DFT results

DFT (PBEsol) predicts that B1 Er2 Ir6(1 1 1) (space group Fm-3m) has a surface energy of 2.49 J/m².

DFT (PBEsol) gives Cu2 Te6 Ti1 Tl2 Zr1(4 0 1) (space group C2/m) a surface energy of 0.25 J/m².

r2SCAN meta-GGA predicts that the (20-21) surface of CoRu7 (space group P-6m2) has a surface energy of 2.99 J/m².

r2SCAN meta-GGA predicts that Hg4 O16 Sn3 Tl2 Zn3(0 0 1) (space group P2) (remark: may be polar) has a surface energy of 0.97 J/m².

DFT (PBEsol) gives P1 Sc3(0 1 0) (space group Cmcm) a surface energy of 1.32 J/m².

r2SCAN meta-GGA predicts that Ta1 W4(0 1 5) (space group C2/m) has a surface energy of 3.40 J/m².

r2SCAN meta-GGA predicts that Ga1 Ir6 Ta1(3 3 1) (space group Fm-3m) has a surface energy of 2.70 J/m².

r2SCAN meta-GGA predicts that the (111) surface of TmNi2RuBe2 (space group Cmmm) (no spin) has a surface energy of 2.35 J/m².

r2SCAN meta-GGA predicts that Be6 Mg1 O8 Zn1(1 0 1) (space group I-4m2) (remark: may be polar) has a surface energy of 2.00 J/m².

DFT (PBEsol) gives Ga1 Ir1 Ti6(2 1 0) (space group Pm-3) a surface energy of 2.15 J/m².

r2SCAN meta-GGA predicts that perovskite SrTaO2N(1 1 1) has a surface energy of 1.20 J/m².

DFT-LDA predicts that Be2 Ni2 Os1 Pa1(2 2 1) (space group Cmmm) (ISPIN = 1) has a surface energy of 2.51 J/m².

DFT (PBEsol) predicts that P1 Ti3(1 2 1) (space group Pnma) has a surface energy of 2.35 J/m².

r2SCAN meta-GGA predicts that the (20-21) surface of TaNbN2 (space group P-6m2) has a surface energy of 3.02 J/m².

r2SCAN meta-GGA gives the (100) surface of MgHg2ZnS4 (space group Pmn21) a surface energy of 0.37 J/m².

r2SCAN meta-GGA predicts that the (131) surface of Cr5B6 (space group Cmmm) has a surface energy of 2.51 J/m².

r2SCAN meta-GGA gives B2 Si1 Ta3 W2(2 1 3) (space group I4cm) a surface energy of 3.13 J/m².

r2SCAN meta-GGA predicts that Al1 La2 O6 Sc1(2 1 1) (space group I4/m) has a surface energy of 1.41 J/m².

r2SCAN meta-GGA gives Er2 Ir1 Ru1(2 1 1) (space group Fm-3m) a surface energy of 2.00 J/m².

r2SCAN meta-GGA predicts that B4 Ta1 Zr1(0001) (space group P6/mmm) has a surface energy of 3.18 J/m².

r2SCAN meta-GGA predicts that P1 Ta3(1 0 1) (space group I-4) has a surface energy of 2.54 J/m².

r2SCAN meta-GGA predicts that Ga1 Hf6 Ni1 Sb1(11-20) (space group P-6) (ISPIN = 1) has a surface energy of 1.89 J/m².

DFT (PBEsol) predicts that Er1 Ir2 Pt1(2 1 0) (space group P4/mmm) has a surface energy of 2.15 J/m².

r2SCAN meta-GGA gives the (10-1) surface of Cd3GeO5 (space group P21) a surface energy of 0.85 J/m².